Calculated properties

| Formula | Space group | System | Method | Remark | Result |
|---|---|---|---|---|---|
| orthorhombic barium titanium oxide | - | at 4 GPa | PET-MAD-S 1.6 (machine-learned potential) | - | relative enthalpy ΔH vs. the Pm3̄m polymorph -3.48 meV per atom |
| molybdenum(IV) selenide (MoSe₂) | - | 2D sheet, +2% uniaxial strain in its plane, at right angles to a shortest lattice vector, other dimensions held | PBE | - | electron affinity (EA) 4.0 eV |
| zinc indium selenide (ZnIn₂Se₄) | Aem2 | - | PBE | doubtful: it includes the strain energy of another functional's geometry | heat of formation -0.6 eV per atom |
| SrTiSi2 | Pmc21 | - | PW91 | - | mean density of states in a window of roughly ±0.2 eV centred on EF 0.849 states/eV per atom |